{"formula": "C2H8ClNOGe", "sg": "P-1", "case": "P = 4.5 GPa", "xc": "rev-vdW-DF2", "calculated bandgap energy [eV]": 4.0}